Calculations on few-layer MoS2 (N = 4, stacking order AbA BcB CbC BaB) (site order: bottom to top, uppercase = anion) with optB86b-vdW (remark: not checked against measurements) yield a spacing between the facing atomic planes of layers 1 and 2 (from the bottom) of 3.036 Å, a spacing between the facing atomic planes of layers 2 and 3 (from the bottom) of 3.057 Å and a spacing between the facing atomic planes of layers 3 and 4 (from the bottom) of 3.037 Å.
Calculations on a 3-layer stack of WSe2 in AbA BcB AbA stacking (sites lettered from the bottom, anions in capitals) with DFT (LDA) (remark: not checked against measurements) yield a spacing between the facing atomic planes of layers 1 and 2 (from the bottom) of 3.080 Å and a spacing between the facing atomic planes of layers 2 and 3 (from the bottom) of 3.080 Å.
With DFT (LDA), we obtain for a 5-layer stack of WS2 in AbA BaB AbA BaB AbA stacking (sites lettered from the bottom, anions in capitals) (remark: not checked against measurements) a spacing between the facing atomic planes of layers 1 and 2 (from the bottom) of 2.948 Å, a spacing between the facing atomic planes of layers 2 and 3 (from the bottom) of 2.954 Å, a spacing between the facing atomic planes of layers 3 and 4 (from the bottom) of 2.954 Å and a spacing between the facing atomic planes of layers 4 and 5 (from the bottom) of 2.948 Å.